Simulation summary

* GdScO3 perovskite, monodomain Pnma phase, (110) film biaxially strained by +2%, pseudocubic setting with a ≤ b, fixed-strain response at 0 K: DFT (PBEsol) (remark: not checked against measurements) out-of-plane dielectric constant between fields of ±1 MV/cm 24.6, out-of-plane ΔP at 1 MV/cm 2.09 μC/cm², volumetric energy storage density (ESD) at 1 MV/cm applied across the film thickness 1.04 J/cm³
* nickel–CH3N(CH2)CH2CH2N(CH3)CH3 fragment on the Al-terminated NiAl(100) surface: rev-vdW-DF2 shortest adsorbate-to-substrate Ni–Al bond distance 2.33 Å, shortest adsorbate-surface Ni-Ni bond length 2.69 Å, shortest adsorbate-to-substrate C–Al bond distance 2.05 Å, shortest adsorbate-to-substrate N–Al bond distance 2.15 Å, longest intra-adsorbate C-N bond length 1.53 Å, d(C–C) in the adsorbate 1.53 Å
* Li at the Σ3 (111)[1-10] symmetric tilt grain boundary in fcc Cu, substituting for Cu 2.1 Å from the boundary plane, one solute atom per 0.66 nm²: r2SCAN meta-GGA (remark: this method missed its lab check) E_seg vs. substitutional solute in bulk Cu (E_seg < 0: segregation favored) 0.00 eV
* the reaction RuO3(OH)* + H* → RuO3* + H2O* on Al/Ru-terminated RuAl(110): optB88-vdW//rev-vdW-DF2 (remark: the same calculation in rev-vdW-DF2 missed its lab check; the saddle is only one stage's, and another may be higher; DFT didn't follow the whole path) activation energy relative to the separately adsorbed reactants 1.43 eV
* transition state of the first step of aqueous silicon–nitrogen bond cleavage by H3PO4 in the silicon nitride model compound Si(NH2)2(OH)–NHSiH3, 4 further explicit waters, etchant at 1 mol/L, associative path; at this point: Si-O forms: ωB97M-V/SMD//B3LYP-D4 (remark: the vibrations don't confirm a saddle) Si(central)–N(leaving) Wiberg index 0.80, IAO atomic charge at the Si centre 1.81 e, charge of the departing N atom in the intrinsic atomic orbital basis -1.20 e, Wiberg bond order (WBO) of the forming silicon–oxygen bond 0.07
* gaseous Ni(O2CH)2, name: bis(formato)nickel: binary-encounter-Bethe (BEB) theory on G0W0 levels//ωB97X-D3(BJ) (remark: not checked against measurements; a ground state's spin is unsure) peak electron-impact TICS 13.0 Å², energy of the electron-impact ionisation cross-section maximum 104 eV
* O interstitial near the amorphous HfO2/amorphous InGa3Zn2O8 interface, 0.3 Å inward from interface 1 in amorphous InGa3Zn2O8, bonded to 1 O + 2 Zn at q = +1 and to 2 Hf + 2 Zn at q = -2: HSE06 hybrid DFT (remark: one site in one model; a metastable level; the glass itself may hold the carrier; includes a wider rearrangement of the stack; this method missed its lab check) ε(0/-1) − E_VBM, a-InGa3Zn2O8 2.34 eV, energy from the 0/-1 transition level up to the amorphous InGa3Zn2O8 CBM 0.52 eV, ε(0/-1) − E_VBM, a-HfO2 1.79 eV, energy from the 0/-1 transition level up to the amorphous HfO2 CBM 3.77 eV
* surface-hydroxylated (0001) α-Al2O3 (areal density of bridging OH = 15.3 nm⁻²), C atom (in C10H14IrO4; bonded to H and 2 C; C-C 1.40 to 1.42 Å) of the adsorbed product of the step O-H* + Ir(acac)3 → O-Ir(acac)2* + Hacac, 0.73 nm⁻² coverage: PBEsol ΔSCF on r2SCAN+rVV10 geometries (remark: not checked against measurements; the product may have lower forms) core-level C 1s binding-energy shift (relative to C bonded to H and 2 C in gaseous Ir(acac)3) -1.62 eV
* adsorbed SF6 on bare Ni(111), molecularly adsorbed at 1.20 per nm²: rev-vdW-DF2 (remark: the same calculation in r2SCAN+rVV10 missed its lab check; at best metastable, as a reacted form is lower in r2SCAN+rVV10) ΔE_ads (negative means binding) -0.19 eV
* amorphous gallium-zinc oxide (1:5 Ga:Zn), Zn atom (neighbours O at 1.92, 2.00 and 2.09 Å; H at 1.67 Å; nearest metal Zn at 2.87 Å; 1.67 Å from the defect) at an O vacancy holding two H (charge +2; as one H on metal and a hydroxyl; the missing O was bonded to 4 Zn; nearest metals Zn at 1.9 Å, Zn at 1.9 Å, Zn at 2.3 Å, Zn at 2.9 Å and Zn at 3.1 Å): r2SCAN meta-GGA (remark: not checked against measurements; a learned potential made the glass; without the cell's charged background, about 0.2 eV higher per unit of positive charge; with the core hole its sign may differ) initial-state Zn 1s binding energy relative to the average for zinc in the defect-free film 1.28 eV, initial-state Zn 1s core-level shift (CLS) from the same atom's binding energy in the pristine structure 0.86 eV
* clean silver (111) surface, ordered monolayer of the alcohol C12H26O (R-OH → RO* + ½ H2, R = dodecyl), 2-molecule cell, 3.97 molecules/nm²: rev-vdW-DF2 (remark: not checked against measurements) energy of reaction per attached molecule starting from the unfunctionalised substrate and the gas (negative if downhill) -0.71 eV, reaction energy per unit area relative to the uncoated surface and gas-phase molecules (negative = favorable) -2.8 eV/nm², bare-substrate work function 4.80 eV
* interstitial Sc atom in fluorinated silicate glass (SiOF) containing 7% F, q = +1, cell-to-cell mean: DD-PBE0 on r2SCAN geometries (remark: not checked against measurements; the glass is a bond-switching model; a lower path may be missing; an electronic state is unsure) barrier for 10 Å migration out of its deepest site 3.13 eV
* α-cristobalite SiO2(101) surface with 4.9 NH2/nm², reaction N-H* + WF6 → N-WF5* + HF (first ligand exchange), cell area 1.63 nm²: transition-state theory on r2SCAN+rVV10 (remark: this method missed its lab check on barriers; the products lie above the transition state; the surface is metastable, as it has a lower form) base-10 log of the elementary-step rate constant, in s⁻¹, from the adsorbed initial state at 300 °C 7.3, base-10 log of the elementary-step rate constant, in s⁻¹, from the adsorbed initial state at 400 °C 8.0
* amorphous indium-zinc oxide (1:3 In:Zn), O atom (bonded to 1 In and 3 Zn; 3.18 Å from the defect) at an O vacancy holding one H (charge -1; as H on metal; the missing O was bonded to 1 In and 3 Zn; nearest metals Zn at 1.9 Å, Zn at 2.0 Å, Zn at 2.1 Å, In at 2.2 Å and Zn at 3.1 Å): LAK on r2SCAN geometries (remark: such values missed their lab check; a learned potential made the glass; it may ionize in a larger cell; metals trap two of the electrons, and in HSE06 such forms are almost never as stable as charge +1; the sign means little, as η is near 1) ¹⁷O QCC (C_Q) 0.94 MHz
* amorphous gallium-zinc oxide (5:1 Ga:Zn), O atom (bonded to 3 Ga and 1 Zn; 2.54 Å from the defect) at an O vacancy (charge +2; the missing O was bonded to 2 Ga and 2 Zn; nearest metals Ga at 2.2 Å, Ga at 2.4 Å, Zn at 2.5 Å, Zn at 2.8 Å and Ga at 3.4 Å): r2SCAN meta-GGA (remark: such values missed their lab check; a learned potential made the glass) ¹⁷O QCC (C_Q) 1.83 MHz, quadrupolar asymmetry parameter ηQ 0.77
* TiI4 adsorbed on Al-terminated γ-TiAl(110) precovered with 3.7 CH3CH(CH2)CH3 per nm², 1.37 nm² cell: r2SCAN+rVV10//rev-vdW-DF2 (remark: the same calculation in rev-vdW-DF2 missed its lab check on clean surfaces; the surface itself rearranges; the energy of spin polarization is rev-vdW-DF2's; an adsorbed state may be short-lived; may include a further rebuilding of the surface; the slab's lower magnetic state isn't used; it binds differently on the clean surface) change in adsorption energy relative to the clean surface (positive = weaker binding) 0.13 eV
* AlH3(N(CH3)3) adsorbed on Al/Cu-terminated θ-CuAl2(101): rev-vdW-DF2 (remark: this method missed its lab check on binding energies; a bond is so stretched that an adsorbate may be little more than its pieces) harmonic free energy of adsorption at 10 Pa and 200 °C 0.13 eV, harmonic free energy of adsorption at 10 Pa and 300 °C 0.40 eV, harmonic free energy of adsorption at 10 Pa and 400 °C 0.66 eV
* the gas-phase protolysis MoOCl3 + N2H4 → MoO(NH2NH)Cl2 + HCl: CCSD(T)//ωB97X-D3(BJ) (remark: the same calculation in ωB97M-V missed its lab check on activation energies; its basis overbinds saddles with such heavy atoms, so the barrier is probably too low) activation enthalpy at 298 K relative to the separated reactants on the doublet surface -29.0 kJ/mol
* m-HfO2, S atom occupying an O lattice site next to a W atom occupying a Hf lattice site, charge +1, spin 1/2, on the O site with 4 Hf at a mean 2.20 Å, about C1 symmetry, nucleus: Hf with 7 O at 2.03 to 2.24 Å, 3.23 Å from the atom with the most spin: HSE06 hybrid DFT atomic spin population (Voronoi partitioning) 0.000 electrons
* surface reaction Si2H6* → SiH3SiH2* + H* over Mo(110) in the presence of 2.3 adsorbed acac groups per nm², 1.75 nm² cell, acac: acetylacetonate: harmonic transition-state theory on r2SCAN+rVV10//rev-vdW-DF2 (remark: the same calculation in rev-vdW-DF2 missed its lab check on clean surfaces' barriers; it may split as it lands; the layer has a lower arrangement that the search missed; further bonds break past the saddle) 200 °C forward rate constant, log10(k/s⁻¹) 13.0, 300 °C forward rate constant, log10(k/s⁻¹) 13.1, 400 °C forward rate constant, log10(k/s⁻¹) 13.1
* TiCpCl3 adsorbed on Al-terminated Al3Ti(110) precovered with 7.1 CH3 per nm², 1.4 nm² cell: optB88-vdW//rev-vdW-DF2 (remark: the same calculation in rev-vdW-DF2 missed its lab check on clean surfaces; an adsorbed state may be short-lived; the layer has a lower arrangement that the search missed; the layer is metastable; it binds differently on the clean surface) change in adsorption energy relative to the clean surface (positive = weaker binding) 0.44 eV
* Si0.5Ge0.5(100)-(2×1), with one H on each dimer atom, then modified (H replaced by Cl: 6.5 per nm²), recoil ejection of GeCl from the surface, kick along the outward normal to the group GeCl as a whole, which has 2 Ge-Ge and 1 Ge-Si bonds to the surface and whose Ge lies 2.05 Å below the highest atom, 1.22 nm² cell at 0 K: r2SCAN meta-GGA mean length of the Ge-Ge bonds anchoring it to the surface, before the kick 2.45 Å, initial length of the Ge–Si bond to the surface 2.47 Å, intragroup Ge-Cl bond length before the kick 2.17 Å, net Bader (AIM) charge on the group in the pre-recoil state -0.11 e
* *SiFI3 → *SiI3 + *F on Mo5Si3(110) (Si-terminated): RPBE//rev-vdW-DF2 (remark: not checked against measurements) ΔE_rxn (species adsorbed separately) -0.54 eV
* amorphous InGaZnO4, O atom (bonded to 1 In, 1 Ga and 1 Zn; to 1 In, 1 Ga and 2 Zn without the defect; 3.23 Å from the defect) at an O vacancy with one H 2.7 Å away (charge -1; as H on metal; the missing O was bonded to 1 In and 2 Zn; the metals nearest to the vacant site are Zn at 1.2 Å, Zn at 1.8 Å, In at 2.3 Å, Ga at 2.9 Å and Ga at 2.9 Å): r2SCAN meta-GGA (remark: such values missed their lab check; a learned potential made the glass; metals trap two of the electrons, and in HSE06 such forms are almost never as stable as charge +1) ¹⁷O QCC (C_Q) 4.49 MHz, quadrupolar asymmetry parameter ηQ 0.23
* a-SrTiO3, reaction Ti-O + NH3 → Ti-NH2 + H-O of one molecule with one Ti-O bond, one typical scissile bond of 1.83 Å, first coordination shell of the attacked Ti: 5 O, of the leaving O: 2 Ti, 2 Sr at 90°, 94° and 129° from the bond: PBE0-D3(BJ) on r2SCAN+rVV10 geometries (remark: barely checked against measurements; a learned potential made the glass; other bonds change too; probably about 0.2 eV too low, to judge by coupled cluster on molecules; the search is unsure in glasses with a metal; the attacked bond doesn't fully break) transition-state energy relative to the gas-phase molecule and pristine glass 1.67 eV
* OH-terminated amorphous Ta2O5 (4.7 OH nm⁻²), etch step *Ta + *OH + HBr(g) → *Ta-Br + H2O(g) (HBr turning OH into H2O), initial-state d(Ta–O) = 1.86, 1.90, 1.93, 1.97, 2.16, 2.17 Å, 1.27 nm² surface cell: HSE06-D3(BJ)//r2SCAN+rVV10 (remark: one patch of a glass that a learned potential made; the saddle covers only a later part of the step; the surface is metastable, as it has a lower form) computed HOMO–LUMO gap of the thin slab at the transition state, including surface states 3.99 eV
* P in place of Ni at the Pnma NiSi(010)–2L graphene coincidence interface, most stable site, solute coverage 1 atom/1.13 nm², coincidence of 4:21 surface cells, twist angle 12.6°, in-plane strain in graphene of 2.4% and 1%: r2SCAN+rVV10 (remark: an idealized interface, with no sites tried inside the graphene) r_min(P–Ni) measured from the solute 2.28 Å, r_min(P–Si) measured from the solute 2.28 Å, Bader charge of solute P -0.96 e, Voronoi cell volume of the P solute 18.3 Å³
* homogeneous gas-phase protolytic reaction between MoO2I2 and H2O2 producing MoO2(OOH)I and HI: ωB97X-D3(BJ) r(Mo–O) for the bond formed in the first product 1.92 Å, Mayer bond order between the newly bonded Mo and O atoms in the first product 1.05, Hirshfeld charge of Mo in the first product 0.85 e, newly formed H–I bond distance in product 2 1.61 Å, H–I Mayer bond order in the second product (new bond) 0.99
* step Si3H8* + Br* → SiH3SiH2SiH2* + HBr* on the C54 TiSi2(131) surface terminated by Si/Ti (setting a < b < c): harmonic transition-state theory on rev-vdW-DF2 (remark: this method missed its lab check on barriers; the saddle has no imaginary mode on a rigid slab; close to its periodic image, so may depend on the cell's size) log₁₀(k1/s⁻¹), forward step, per site with θ = 1 for each adsorbed reactant, T = 200 °C -9.2, log₁₀(k1/s⁻¹), forward step, per site with θ = 1 for each adsorbed reactant, T = 300 °C -5.3, log₁₀(k1/s⁻¹), forward step, per site with θ = 1 for each adsorbed reactant, T = 400 °C -2.6
* rutile GeO2, Cd atom occupying a Ge lattice site, charge -1, spin 1/2, about D2h symmetry, nucleus: Ge with 6 O at 1.85 to 1.91 Å, 3.45 Å from the atom with the most spin, mean of 4 alike: DD-PBE0 on HSE06 geometries ⁷³Ge quadrupolar coupling constant 12.0 MHz, atomic spin population (Voronoi partitioning) -0.001 electrons
* O vacancy with added NH near the interface of amorphous La2O3 on amorphous SiO2, 1.8 Å into the a-La2O3 from interface 1: HSE06 hybrid DFT (remark: one site in one model; this method missed its lab check) isotropic N-14 hyperfine coupling constant of the atom with the largest spin density, charge state +1 23.6 MHz
* AlN with dual cation substitution by Mg (16.7%) and Ge (16.7%) in the layered-hexagonal (h-BN-type) phase, layers held planar, zero stress, one Al32Mg8Ge8N48 special quasirandom structure (SQS): r2SCAN+rVV10 CN_eff(N) 4.5, mean bond distance of N to its bonded neighbours 1.959 Å